Computed values

Within r²SCAN, Mg4SeO3 in Pm-3m (remark: doubtful: the cell and its end members may not have kept one structure) is found to have an energy of mixing ΔE_mix (reference states: MgO and MgSe, both in space group Fm-3m) of 555.7 meV/atom.